Simulation summary

PET-OMat-S (machine-learned potential) predicts that AgAu₃In (space group P1̄, #2) has a formation energy per atom of -0.09 eV per atom.